DFT results

As-doped diamond (Fd-3m) with [As] = 1.4×10²¹ cm⁻³ (0.781 at.% on C sites), periodic dopants in the neutral charge state, lattice vectors of the r2SCAN-relaxed undoped host, spin-orbit effects omitted; HSE06 on r2SCAN geometries (remark: this method missed its lab check); Fermi level relative to the valence band maximum 5.375 eV
anatase TiO2 (I41/amd) with Sb on 3.12% of the Ti sites (9.1×10²⁰ cm⁻³), periodic array of neutral dopants, at the undoped r2SCAN lattice, no spin-orbit coupling; TASK on r2SCAN geometries (remark: the same calculation in HSE06 missed its lab check); Fermi level relative to the valence band maximum 3.409 eV; electron optical mass 0.945 mₑ; bare plasma energy 1.16 eV
Br-doped ZnO (P63mc, 1.39% of O sites substituted, 5.9×10²⁰ cm⁻³), periodic dopants in the neutral charge state, lattice vectors of the r2SCAN-relaxed undoped host, spin-orbit effects omitted; TASK on r2SCAN geometries (remark: the same calculation in HSE06 missed its lab check); Fermi level relative to the valence band maximum 2.836 eV; upward shift of the absorption onset energy 0.863 eV; electron optical mass 0.397 mₑ; bare plasma energy 1.43 eV
ZnTe (F-43m) with Al on 6.25% of the Zn sites (1.1×10²¹ cm⁻³), periodic array of neutral dopants, at the undoped r2SCAN+rVV10 lattice, no spin-orbit coupling; TASK on r2SCAN geometries (remark: the same calculation in HSE06 missed its lab check; the sampled k-points may miss some valleys); Fermi level relative to the valence band maximum 3.162 eV; upward shift of the absorption onset energy 0.635 eV; electron optical mass 0.304 mₑ; bare plasma energy 2.24 eV
P-4m2 GaAlAs2 with 6.8×10²⁰ Te atoms/cm³ occupying 3.12% of the As positions, ordered alloy, periodic dopants in charge state q = 0, undoped lattice parameters from r2SCAN, w/o SOC; r2SCAN (remark: the same calculation in HSE06 missed its lab check; the sampled k-points may miss some valleys); Fermi level relative to the valence band maximum 1.878 eV; upward shift of the absorption onset energy 0.363 eV; electron optical mass 0.327 mₑ; bare plasma energy 1.70 eV
wurtzite-phase CdS (P6_3mc) with an Ga concentration of 5.5×10²⁰ cm⁻³ (2.78% of the Cd sites), neutral dopant repeated periodically, cell clamped at the dopant-free r2SCAN+rVV10 lattice, SO coupling ignored; r2SCAN (remark: the same calculation in HSE06 missed its lab check); Fermi level relative to the valence band maximum 2.519 eV; upward shift of the absorption onset energy 1.001 eV; electron optical mass 0.380 mₑ; bare plasma energy 1.42 eV
anatase-phase TiO2 (space group I41/amd) with 1.56% of the O atoms replaced by F (9.1×10²⁰ cm⁻³), periodic dopants in the neutral charge state, lattice vectors of the r2SCAN-relaxed undoped host, spin-orbit effects omitted; LAK on r2SCAN geometries (remark: the same calculation in HSE06 missed its lab check); Fermi level relative to the valence band maximum 3.117 eV; electron optical mass 0.928 mₑ; bare plasma energy 1.17 eV
P-substituted InGaZnO4 (R3m, 11.1% of the Ga sublattice, 1.4×10²¹ cm⁻³), host crystal with unmixed Ga and Zn layers at its undoped r2SCAN lattice constants, regularly spaced neutral dopants on sites with mirror symmetry only, without spin-orbit effects; LAK on r2SCAN geometries (remark: the same calculation in HSE06 missed its lab check; another form is close in energy, and other methods may prefer it); Fermi level relative to the valence band maximum 3.750 eV; upward shift of the absorption onset energy 1.775 eV; electron optical mass 0.635 mₑ; bare plasma energy 2.43 eV
I-doped ZnSe (F-43m, 3.4×10²⁰ cm⁻³, 1.56% of Se sites substituted), periodic dopants in the neutral charge state, lattice vectors of the r2SCAN-relaxed undoped host, spin-orbit effects omitted; TASK on r2SCAN geometries (remark: the same calculation in HSE06 missed its lab check); Fermi level relative to the valence band maximum 3.560 eV; upward shift of the absorption onset energy 0.828 eV; electron optical mass 0.322 mₑ; bare plasma energy 1.21 eV
tetragonal SnO2 (P42/mnm) doped with 5.7×10²⁰ cm⁻³ Br (1.04% of the O sites), ordered neutral dopants, lattice constants fixed at pristine r2SCAN values, dopant site symmetry mm2, SOC neglected; TASK on r2SCAN geometries (remark: the same calculation in HSE06 missed its lab check; another form is close in energy, and other methods may prefer it); Fermi level relative to the valence band maximum 3.438 eV; upward shift of the absorption onset energy 0.913 eV; electron optical mass 0.361 mₑ; bare plasma energy 1.48 eV
wurtzite-phase CdSe (P6_3mc) with an Cl concentration of 4.9×10²⁰ cm⁻³ (2.78% of the Se sites), neutral dopant repeated periodically, cell clamped at the dopant-free r2SCAN+rVV10 lattice, SO coupling ignored; LAK on r2SCAN geometries (remark: the same calculation in HSE06 missed its lab check); Fermi level relative to the valence band maximum 2.417 eV; upward shift of the absorption onset energy 1.092 eV; electron optical mass 0.344 mₑ; bare plasma energy 1.40 eV
Zn2SnO4 (P4122) with Al at 3.12% of the Zn positions and a dopant density of 7.7×10^20 cm^-3, r2SCAN cell dimensions of the dopant-free crystal, periodic neutral dopants on 6-coordinate sites with O ligands, spin-orbit effects excluded; TASK on r2SCAN geometries (remark: the same calculation in HSE06 missed its lab check); Fermi level relative to the valence band maximum 3.725 eV; upward shift of the absorption onset energy 0.824 eV; electron optical mass 0.420 mₑ; bare plasma energy 1.59 eV
cubic BN (F-43m) with O on 1.56% of the N sites (1.3×10²¹ cm⁻³), periodic array of neutral dopants, at the undoped r2SCAN lattice, no spin-orbit coupling; TASK on r2SCAN geometries (remark: the same calculation in HSE06 missed its lab check; the Fermi level is uncertain); Fermi level relative to the valence band maximum 5.760 eV
bulk InN (P63mc) in which silicon occupies 6.25% of the indium positions (impurity density 2.0×10²¹ cm⁻³), periodic dopants in the neutral charge state, lattice vectors of the r2SCAN-relaxed undoped host, spin-orbit effects omitted; r2SCAN (remark: the same calculation in HSE06 missed its lab check); Fermi level relative to the valence band maximum 1.941 eV; upward shift of the absorption onset energy 2.140 eV; electron optical mass 0.623 mₑ; bare plasma energy 2.11 eV
Se-doped GaSb (F-43m, 5.5×10²⁰ cm⁻³, 3.12% of Sb sites substituted), neutral dopant repeated periodically, cell clamped at the dopant-free r2SCAN+rVV10 lattice, SO coupling ignored; TASK on r2SCAN geometries (remark: the same calculation in HSE06 missed its lab check; the Fermi level is uncertain; the sampled k-points may miss some valleys); Fermi level relative to the valence band maximum 1.302 eV; upward shift of the absorption onset energy 0.470 eV
F-doped MgZnO2 (Pmc2₁), 3.12% F_O, 1.3×10²¹ cm⁻³, ordered alloy, periodic array of neutral dopants, site beside 2 Mg and 2 Zn, at the undoped r2SCAN lattice, site symmetry m, no spin-orbit coupling; HSE06 on r2SCAN geometries (remark: this method missed its lab check; another form is close in energy, and other methods may prefer it); Fermi level relative to the valence band maximum 4.742 eV; upward shift of the absorption onset energy 0.913 eV; electron optical mass 0.484 mₑ; bare plasma energy 1.94 eV
Te-doped GaSb (F-43m, 6.25% of Sb sites substituted, 1.1×10²¹ cm⁻³), neutral dopant repeated periodically, cell clamped at the dopant-free r2SCAN+rVV10 lattice, SO coupling ignored; r2SCAN (remark: the same calculation in HSE06 missed its lab check; the sampled k-points may miss some valleys); Fermi level relative to the valence band maximum 1.167 eV; upward shift of the absorption onset energy 0.716 eV; electron optical mass 0.209 mₑ; bare plasma energy 2.69 eV
cubic ZnS (F-43m) with Cl on 3.12% of the S sites (8.0×10²⁰ cm⁻³), periodic array of neutral dopants, at the undoped r2SCAN lattice, no spin-orbit coupling; LAK on r2SCAN geometries (remark: the same calculation in HSE06 missed its lab check; the sampled k-points may miss some valleys); Fermi level relative to the valence band maximum 4.051 eV; upward shift of the absorption onset energy 0.976 eV; electron optical mass 0.486 mₑ; bare plasma energy 1.51 eV
InSb (F-43m) with Te on 3.12% of the Sb sites (4.5×10²⁰ cm⁻³), periodic array of neutral dopants, at the undoped r2SCAN+rVV10 lattice, no spin-orbit coupling; HSE06 on r2SCAN geometries (remark: this method missed its lab check; the sampled k-points may miss some valleys); Fermi level relative to the valence band maximum 1.285 eV; upward shift of the absorption onset energy 1.035 eV; electron optical mass 0.180 mₑ; bare plasma energy 1.86 eV
Zn2SnO4 (P4122):W_Sn 25%, 3.1×10²¹ cm⁻³, periodic dopants in the neutral charge state, lattice vectors of the r2SCAN-relaxed undoped host, spin-orbit effects omitted; LAK on r2SCAN geometries (remark: the same calculation in HSE06 missed its lab check; dopant states pin the Fermi level, so the carrier count is an estimate); Fermi level relative to the valence band maximum 2.763 eV; upward shift of the absorption onset energy 0.489 eV
substitutionally In-doped MgZnO2 (Pmc21), In_Mg on 3.12% of the Mg sites, 6.6×10²⁰ cm⁻³, ordered alloy, periodic dopants in charge state q = 0, undoped lattice parameters from r2SCAN, w/o SOC; r2SCAN (remark: the same calculation in HSE06 missed its lab check); Fermi level relative to the valence band maximum 3.171 eV; upward shift of the absorption onset energy 0.520 eV; electron optical mass 0.470 mₑ; bare plasma energy 1.39 eV
Cl-doped CdTe (F-43m, 2.3×10²⁰ cm⁻³, 1.56% of Te sites substituted), neutral dopant repeated periodically, cell clamped at the dopant-free r2SCAN+rVV10 lattice, SO coupling ignored; TASK on r2SCAN geometries (remark: the same calculation in HSE06 missed its lab check); Fermi level relative to the valence band maximum 2.545 eV; upward shift of the absorption onset energy 0.634 eV; electron optical mass 0.309 mₑ; bare plasma energy 1.00 eV
Zn2SnO4 (P4122) with Sb on 6.25% of the Zn sites (1.5×10²¹ cm⁻³), periodic array of neutral dopants, site beside 4 O, at the undoped r2SCAN lattice, site symmetry 2, no spin-orbit coupling; HSE06 on r2SCAN geometries (remark: this method missed its lab check; the Fermi level is uncertain); Fermi level relative to the valence band maximum 4.614 eV; upward shift of the absorption onset energy 1.387 eV
Br-doped ZnSe (F-43m, 6.9×10²⁰ cm⁻³, 3.12% of Se sites substituted), periodic dopants in the neutral charge state, lattice vectors of the r2SCAN-relaxed undoped host, spin-orbit effects omitted; HSE06 on r2SCAN geometries (remark: this method missed its lab check; the sampled k-points may miss some valleys); Fermi level relative to the valence band maximum 3.516 eV; upward shift of the absorption onset energy 1.266 eV; electron optical mass 0.369 mₑ; bare plasma energy 1.60 eV
InGaZnO4 (R3m) with Ge on 4% of the Ga sites (4.9×10²⁰ cm⁻³), crystal with Ga and Zn in separate layers, periodic array of neutral dopants, at the undoped r2SCAN lattice, no spin-orbit coupling; LAK on r2SCAN geometries (remark: the same calculation in HSE06 missed its lab check); Fermi level relative to the valence band maximum 2.706 eV; upward shift of the absorption onset energy 0.730 eV; electron optical mass 0.357 mₑ; bare plasma energy 1.38 eV
Ta-doped MgZnO2 (Pmc2₁), 6.25% Ta_Zn, 1.3×10²¹ cm⁻³, ordered alloy, periodic neutral dopants, undoped r2SCAN lattice, site symmetry m, no SOC; TASK on r2SCAN geometries (remark: the same calculation in HSE06 missed its lab check; another form is close in energy, and other methods may prefer it; the band is ill-defined, so it's taken as rigid; dopant states pin the Fermi level, so the carrier count is an estimate); Fermi level relative to the valence band maximum 4.899 eV; upward shift of the absorption onset energy 1.127 eV
bulk ZnO (P63mc) in which arsenic occupies 6.25% of the zinc positions (impurity density 2.6×10²¹ cm⁻³), supercell with periodic neutral dopants, lattice constants from r2SCAN for the undoped host, m site, no spin-orbit; LAK on r2SCAN geometries (remark: the same calculation in HSE06 missed its lab check; the Fermi level is uncertain); Fermi level relative to the valence band maximum 3.171 eV; upward shift of the absorption onset energy 1.934 eV